Calculated properties

| Crystal | Symmetry | Case | Method | Remark | Result |
|---|---|---|---|---|---|
| Ni | Fm-3m | free-standing 1 nm diameter [100] nanowire, 26 atoms per repeat | RPBE on rescaled PBEsol geometries | this method missed its lab check on elements' work functions | work function 4.31 eV |
| a-InGaZnO (In:Ga:Zn = 3:2:1) | - | O atom (neighbours Ga at 1.89 Å (which has 4 O), In at 2.22 Å (6 O), Zn at 2.25 Å (5 O), In at 2.46 Å (6 O), In at 2.54 Å (4 O); 3.01 Å from the defect) at an O vacancy (charge 0; the missing O was bonded to 1 In, 1 Ga and 1 Zn; nearest metals In at 1.8 Å, Ga at 2.5 Å, Zn at 2.6 Å, Zn at 2.7 Å and In at 3.3 Å), 1 eV broadening, energy scale calibrated to ZnO's measured peak | r²SCAN with a full core hole | such values missed their lab check; a learned potential made the glass; it may ionize in a larger cell | onset energy of the oxygen K-edge NEXAFS spectrum at the 0.25 Mb level 531.17 eV; spectral centroid E_c of the oxygen K-edge absorption in the range 528 to 548 eV 538.15 eV; energy of the 1st of 4 peaks in the oxygen K-edge X-ray absorption spectrum 533.5 eV; O K-edge absorption peak energy (2nd of 4 peaks) 535.5 eV; hν at O K-edge XAS peak 3 of 4 537.4 eV; location of the 4th of 4 maxima in the O K-edge absorption cross-section 541.2 eV |
| breaking of the Ga-N bond in [Ga(OH)3-NH2]⁻ (a model cluster for GaN under alkaline conditions) by H3PO4 in aqueous solution | - | 3 further explicit waters, etchant at 1 mol/L, a path on which the metal first binds the new group | LC-ωPBE-D3(BJ)/SMD//B3LYP-D4 | this method missed its lab check; the metal has fewer neighbors than in many solids, so may react far more easily than its film; the metal may hold too few waters; ωB97M-V's barriers on metals are below measured ones | overall free-energy barrier ΔG‡ (25 °C, largest climb from the reactants or any earlier minimum) 34.3 kJ/mol; log₁₀(k_TST/s⁻¹) per bond (25 °C, [etchant] = 1 M) 6.8 |
| H3O⁺-mediated Si–N hydrolysis in the SiN_x cluster model Si(NHSiH3)F2-NHSiH3 in aqueous acid | - | 3 further explicit waters, etchant at 1 mol/L, a second alternative to the lowest path found, associative path | PBE0-D3(BJ)/SMD//B3LYP-D4 | this method missed its lab check; ωB97M-V's Si-N barriers are far below those from measured etch rates | overall free-energy barrier ΔG‡ (25 °C, largest climb from the reactants or any earlier minimum) 58.8 kJ/mol |
| clean TiN(100) surface | - | surface Ti atom (bonded to 5 N, and to C of the adsorbate; 0.1 Å above the adsorbate-free surface's top heavy atom; one of 2 alike) beside the adsorbed product of the step AlMe2* → AlMe* + Me* (earlier: AlMe3 monomer dissociates at its bond to Me), coverage 0.86 per nm² | RPBE ΔSCF on r²SCAN+rVV10 geometries | its lab check passed, but had no case like this; the program warned about the relaxation's electronic state; its calibration, in a metal, may not carry over; the product may have lower forms | binding energy of the Ti 2p3/2 photoemission line (zero at the Fermi level, calibrated using one measured line) 455.05 eV |
| AlN(10-10) slab with a single H adsorbed on every top-layer N and a single OH on every top-layer Al | - | band of the umbrella of CH3 bonded to Si (3 modes per cell) at the reacting site after the step O-H* + SiMe3(NMe2) → O-SiMe3* + HNMe2, 0.9 nm² cell | PBEsol | the product may have lower forms | harmonic band position averaged over modes with intensities as weights 1199 cm-1 |
| A-type La2O3 | - | nearest-neighbor V(O)–N(O) pair, charge -1, at a 4-fold site of O and a 6-fold site of O, Cs symmetry | RPBE at r²SCAN's lattice | - | mean N–La distance (defect N to 4 La neighbours) 2.346 Å |
| hydrogenated amorphous silicon carbonitride (SiCN:H) with 21% H (modelled as Si46N32C26H28) | - | one Xe atom, at one cell's bottleneck, in a ring of 10 Si, 6 C and 4 N atoms, centred 1.83 Å from the nearest atom of the undisturbed glass, closest contact Xe to H 2.49 Å | PBE0-D3(BJ) on r²SCAN+rVV10 geometries | not checked against measurements; the glass is a bond-switching model | activation energy for permeation, from the gas phase to the top of the easiest path through the glass 1.36 eV |